PBEsol predicts that Bi₂O₂Se (bismuth oxyselenide) (I4/mmm) (under uniaxial strain of +0.5% in the [001] direction) has a mean transverse strain of -0.086 %.

PBEsol predicts that K₄AgCl₅ (R3̄m) has a formation energy of -1.67 eV per atom.

r2SCAN predicts that WMoRu2 (Pmmm) has a volume of 14.7 Å³ per atom.

PET-OMAD-S+D3(BJ) (machine-learned potential) gives HfSeS (P3̄m1) (superlattice period 4 + 4) a mean lattice thermal conductivity at 300 K of 7.502 W/(m K), a lattice thermal conductivity across the c axis at 300 K of 10.20 W/(m K), a lattice thermal conductivity along the c axis at 300 K of 2.098 W/(m K) and a mean lattice thermal conductivity at 300 K with a single isotope of each element of 7.612 W/(m K).